Q: What does PBE give for CrCoNi2B4 in Pm (+0.75% (001) biaxial strain)?
A: The density of states within about 0.2 eV of the Fermi level is 0.486 states/eV per atom, the energy relative to the unstrained cell is 0.927 meV/atom and the mean in-plane stress, positive in tension is 2.749 GPa.

Task: estimate the PBE result for Ta3SiC4 in P-43m (+1.5% shear strain between [001] and [110]).
Answer: density of states within about 0.2 eV of the Fermi level 0.540 states/eV per atom, energy relative to the unstrained cell 0.822 meV/atom and shear stress 1.329 GPa

Task: estimate the PBEsol result for Li4PbSe2I2 in P4/mmm.
Answer: hole mass (harmonic mean over directions) 0.824 m_e, shear modulus (Hill average) 11.14 GPa, Young's modulus (Hill average) 29.21 GPa, elastic constant C11 42.72 GPa and elastic constant C12 22.20 GPa

Q: What does PBEsol give for InAlAsBi in Pmm2?
A: The longest distance from Bi to its first shell of neighbours is 2.845 Å.

Q: What does WC give for a 2D sheet of ZrHfSe2Te2 (lattice fixed to that of ZrTiSe2Te2) (remark: doubtful)?
A: The density of states within about 0.2 eV of the Fermi level is 0.238 states/eV per atom.

Q: What does PBEsol give for In6Te7 in P21/m (at 6 GPa)?
A: The volume is 26.6 Å³/atom.

Q: What does PBEsol give for MgZnO2 in P3m1?
A: The lowest optical phonon at the zone centre (negative if imaginary) is 128.5 cm⁻¹.

Q: What does WC give for FeF2 in P42/mnm?
A: The largest spin moment on one atom is 3.485 μB.
In the lab, it shows an ordered moment of 4 μB (for Fe, 23 K).

Task: estimate the PBE result for Na2YTe2F in Cmmm.
Answer: hole mass (harmonic mean over directions) 0.674 m_e, shear modulus (Hill average) 19.10 GPa, Young's modulus (Hill average) 48.63 GPa, Poisson's ratio (Hill average) 0.273 and longitudinal speed of sound in a polycrystal 3.949 km/s

Q: What does PBE+U give for NaCdFeF6 in P321?
A: The volume is 14.2 Å³/atom.

Task: estimate the r2SCAN result for TiNbGe2 in Cmmm (-0.5% biaxial strain in the (001) plane).
Answer: longest distance from Ge to its first shell of neighbours 3.065 Å and strain normal to the (001) plane 0.461 %

Task: estimate the LDA result for GaAl5P3As3 in P3m1.
Answer: calculated band gap 1.14 eV